DFT results

We ran r2SCAN+rVV10 on a scandium-for-titanium substitution (site 3 of 3) in lead titanium oxide (PbTi3O7) (P21/m, monoclinic) (1 in 12) (remark: doubtful: the moment doesn't fit the electron count, so bands are partly filled on this k-mesh) and found that its total spin magnetic moment of the cell is 0.581 Bohr magnetons and its largest local magnetic moment (spin contribution) is 0.070 Bohr magnetons. When an indium-for-sulfur substitution (site 1 of 3) in hafnium trisulphide (HfS3) (P21/m, monoclinic) (4.17% In) is calculated with rVV10 (remark: doubtful), the total spin magnetic moment of the cell is 0.118 Bohr magnetons and the largest local magnetic moment (spin contribution) is 0.012 Bohr magnetons. We ran HSE06 on a gadolinium-for-calcium substitution in dicalcium stannate (Ca2SnO4) (Pbam, orthorhombic) (1 in 8) (remark: doubtful) and found that its total spin magnetic moment of the cell is 6.75 Bohr magnetons and its largest local magnetic moment (spin contribution) is 6.848 Bohr magnetons. When a neutral vacancy on the antimony sublattice in rubidium calcium magnesium antimonide (Rb2CaMgSb2) (P-4m2, tetragonal) (24-atom cell) is calculated with r2SCAN (remark: doubtful), the total spin magnetic moment of the cell is 0.333 Bohr magnetons and the largest local magnetic moment (spin contribution) is 0.048 Bohr magnetons. When the neutral rubidium self-interstitial in rubidium manganese iodide (Rb2MnI6) (Fm-3m, cubic) (36-atom cell) is calculated with r2SCAN+rVV10, the total spin magnetic moment of the cell is 13 Bohr magnetons and the largest local magnetic moment (spin contribution) is 3.850 Bohr magnetons. We ran BEEF-vdW on a platinum-for-cadmium substitution in cadmium indium oxide (CdIn2O4) (I41/amd, tetragonal) (1 in 4) and found that its total spin magnetic moment of the cell is 2.073 Bohr magnetons and its largest local magnetic moment (spin contribution) is 1.351 Bohr magnetons. We ran AM05 on a lead-for-indium substitution (site 2 of 2) in thallium indium bromide (TlInBr3) (R3, rhombohedral) (1 in 6) (remark: doubtful: the moment doesn't fit the electron count, so bands are partly filled on this k-mesh) and found that its total spin magnetic moment of the cell is 0.556 Bohr magnetons and its largest local magnetic moment (spin contribution) is 0.136 Bohr magnetons. We ran MGGAC on a neutral vacancy on the arsenic sublattice (site 3 of 3) in Al4GaP2As3 (R3m, rhombohedral) (70-atom cell) (remark: doubtful: the moment doesn't fit the electron count, so bands are partly filled on this k-mesh) and found that its total spin magnetic moment of the cell is 0.660 Bohr magnetons and its largest local magnetic moment (spin contribution) is 0.062 Bohr magnetons. When a silicon-for-phosphorus substitution in CaK3HP2O8 (C2/m, monoclinic) (1 in 8) is calculated with r2SCAN+rVV10, the total spin magnetic moment of the cell is 0.979 Bohr magnetons and the largest local magnetic moment (spin contribution) is 0.246 Bohr magnetons. We ran vdW-DF-cx on a neutral vacancy on the hydrogen sublattice (site 1 of 2) in Y2H2BrI3 (P3m1, trigonal) (32-atom cell) and found that its total spin magnetic moment of the cell is 1 Bohr magnetons and its largest local magnetic moment (spin contribution) is 0.256 Bohr magnetons. We ran PBEsol+D3(BJ) on Te substituting for Br in Ba2F2BrI (P4mm) (1 in 4) and found that its total spin magnetic moment of the cell is 1 Bohr magnetons and its largest local magnetic moment (spin contribution) is 0.748 Bohr magnetons. We ran r2SCAN+rVV10 on an arsenic-for-germanium substitution in half-Heusler CoVGe (1 in 8) (remark: doubtful: the moment doesn't fit the electron count, so bands are partly filled on this k-mesh) and found that its total spin magnetic moment of the cell is 0.635 Bohr magnetons and its largest local magnetic moment (spin contribution) is 0.304 Bohr magnetons. When a neutral vacancy on the potassium sublattice (10-fold site) in AuK5O2Te (P4/mmm, tetragonal) (36-atom cell) is calculated with optB86b-vdW, the total spin magnetic moment of the cell is 0.999 Bohr magnetons and the largest local magnetic moment (spin contribution) is 0.093 Bohr magnetons. We ran PBEsol on a cadmium-for-niobium substitution in fergusonite yttrium orthoniobate (C2/c, monoclinic) (1 in 4) (remark: doubtful: the cell isn't fully relaxed) and found that its total spin magnetic moment of the cell is 3 Bohr magnetons and its largest local magnetic moment (spin contribution) is 0.451 Bohr magnetons. We ran LDA on a zirconium-for-bismuth substitution (site 3 of 3) in bismuth indium telluride (Bi3InTe6) (Cm, monoclinic) (1 in 9) (remark: doubtful: the moment doesn't fit the electron count, so bands are partly filled on this k-mesh) and found that its total spin magnetic moment of the cell is 0.769 Bohr magnetons and its largest local magnetic moment (spin contribution) is 0.047 Bohr magnetons. When Pd substituting for Zn in ZnWO4 (P2/c) (1 in 4) is calculated with r2SCAN+rVV10, the total spin magnetic moment of the cell is 2 Bohr magnetons and the largest local magnetic moment (spin contribution) is 1.311 Bohr magnetons. We ran PBEsol on a neutral vacancy on the gallium sublattice (site 1 of 5) in Ga5In2P6As (P1, triclinic) (42-atom cell) (remark: doubtful) and found that its total spin magnetic moment of the cell is 0.275 Bohr magnetons and its largest local magnetic moment (spin contribution) is 0.061 Bohr magnetons. We ran PBEsol on a chlorine-for-sulfur substitution (next to 2 Ba, 3 K and 1 Th) in potassium barium thorium sulfide (K2BaThS4) (P2/m, monoclinic) (1 in 16) (remark: doubtful: the moment doesn't fit the electron count, so bands are partly filled on this k-mesh) and found that its total spin magnetic moment of the cell is 0.642 Bohr magnetons and its largest local magnetic moment (spin contribution) is 0.045 Bohr magnetons. We ran r2SCAN on a cadmium-for-aluminum substitution (site 2 of 2) in gallium aluminum nitride (GaAl3N4) (P-4m2, tetragonal) (1 in 24) and found that its total spin magnetic moment of the cell is 1 Bohr magnetons and its largest local magnetic moment (spin contribution) is 0.166 Bohr magnetons. When a scandium-for-zirconium substitution in caesium zirconate (Cs2ZrO3) (Cmcm, orthorhombic) (1 in 6) is calculated with v2-sregTM, the total spin magnetic moment of the cell is 1.022 Bohr magnetons and the largest local magnetic moment (spin contribution) is 0.491 Bohr magnetons. When Na substituting for Ge in alpha-cristobalite GeO2 (P41212) (1 in 8) is calculated with PBEsol, the total spin magnetic moment of the cell is 1 Bohr magnetons and the largest local magnetic moment (spin contribution) is 0.417 Bohr magnetons. We ran HLE17 on a neutral vacancy on the gallium sublattice (site 1 of 4) in indium gallium nitride (InGa4N5) (Cm, monoclinic) (30-atom cell) and found that its total spin magnetic moment of the cell is 3.005 Bohr magnetons and its largest local magnetic moment (spin contribution) is 0.628 Bohr magnetons. When a phosphorus-for-nitrogen substitution in iron cobalt indium nitride (FeCo2InN) (P4/mmm, tetragonal) (1 in 6) is calculated with HSE03, the total spin magnetic moment of the cell is 26.68 Bohr magnetons and the largest local magnetic moment (spin contribution) is 2.527 Bohr magnetons. We ran AM05 on an arsenic-for-oxygen substitution (4-fold site) in orthorhombic lanthanum yttriate (1 in 24) and found that its total spin magnetic moment of the cell is 1 Bohr magnetons and its largest local magnetic moment (spin contribution) is 0.534 Bohr magnetons.